Calculated properties

Experiment gives CdSe (P63mc) a bulk modulus of 53.2 GPa (ultrasonics). Within r²SCAN, wurtzite cadmium selenide is found to have a B0 of 52 GPa.
ordered GaP0.75As0.25 in I-42m was studied in GGA-PBEsol, where its B0 equals 81 GPa.
Within PET-MAD-S 1.6 (machine-learned potential), CaAl2Si2-type BaCd2As2 in P-3m1 is found to have a B0 of 48 GPa.
FeCoPdNi in P4mm was studied in EAM (force field), where its B0 equals 167 GPa.
In experiments on FeF2 (P42/mnm), the bulk modulus is 100 GPa (rutile, single crystal, 298 K, isothermal, K' fixed at 4.65, X-ray diffraction compression). Within GGA-PBE, rutile FeF2 in P42/mnm is found to have a B0 of 96 GPa.
TiMoN2 in Pmm2 was studied in GGA-PBEsol, where its B0 equals 340 GPa.
YScAlN3 in P3m1 was studied in GGA-PBEsol, where its B0 equals 203 GPa.
TiNbGe2Si2 in C2 was studied in PET-OMat-S (machine-learned potential), where its B0 equals 139 GPa.
When Ni (Fm-3m) is measured, the bulk modulus is 177 GPa (polycrystal, 293 K, soft). Within MACE-MPA-0 (machine-learned potential), hcp nickel is found to have a B0 of 204 GPa.
Within GGA-PBEsol, In3PAs2 in Imm2 is found to have a B0 of 59 GPa.
Ba2ZrTiO6 in P4mm was studied in GGA-PBE, where its B0 equals 134 GPa.
Within PET-OMat-S (machine-learned potential), RuGe in Pm-3m is found to have a B0 of 201 GPa.
TiSiS4 in P-4m2 was studied in LDA, where its B0 equals 36 GPa.
CdHg4S5 in I-4m2 was studied in GGA-PBE, where its B0 equals 51 GPa.
ScAl3O6 in R3 was studied in r²SCAN, where its B0 equals 228 GPa.
HfMoN2 in P-3m1 was studied in PET-OMat-S (machine-learned potential), where its B0 equals 274 GPa.
Experiment gives RbCdF3 (Pm-3m) a bulk modulus of 61.4 GPa (cubic perovskite, 298 K, adiabatic, from single-crystal elastic constants, ultrasonic pulse). Within r²SCAN, cubic rubidium cadmium fluoride is found to have a B0 of 66 GPa.
Within MACE-MPA-0 (machine-learned potential), Fe2CoCu in Cmmm is found to have a B0 of 161 GPa.
Within SevenNet-l3i5 (machine-learned potential), Zn4GeSiO8 in I-4 is found to have a B0 of 125 GPa.
Within GGA-PBEsol, CaTaO3 in Pm-3m is found to have a B0 of 203 GPa.
L12 AuTi3 was studied in GGA-PBEsol, where its B0 equals 148 GPa.
ordered W0.5Mo0.5Te2 in P-6m2 was studied in LDA+SOC, where its B0 equals 45 GPa.
CoMo2 in Fmmm was studied in GGA-PBEsol, where its B0 equals 278 GPa.
Experiment gives Cu (Fm-3m) a bulk modulus of 140 GPa (cold-drawn). Within r²SCAN, copper (Cu) in Fm-3m is found to have a B0 of 163 GPa.
Within SevenNet-0 (machine-learned potential), LiSbCr4O8 in Imm2 (remark: doubtful) is found to have a B0 of 134 GPa.
Within PET-MAD-S 1.6 (machine-learned potential), BeTiCTe in I2_12_12_1 (remark: doubtful: it relaxed to a cell whose proportions differ from the given one's by over 8%) is found to have a B0 of 76 GPa.
SnSi5Ge6 in Pm was studied in GFN1-xTB (tight binding), where its B0 equals 74 GPa.
Within MACE-MPA-0+D3(BJ) (machine-learned potential), Zn4GeSi3Sb8 in P-4 is found to have a B0 of 58 GPa.
Within PET-OMat-S (machine-learned potential), SnSi3C2Ge2 in Cm is found to have a B0 of 104 GPa.
Within MACE-MPA-0 (machine-learned potential), MgCo2O4 in Pmmn is found to have a B0 of 154 GPa.
Within GFN1-xTB (tight binding), NbW2MoS8 in P3m1 is found to have a B0 of 58 GPa.
Ca4ZrO6 in R-3c was studied in SevenNet-l3i5 (machine-learned potential), where its B0 equals 86 GPa.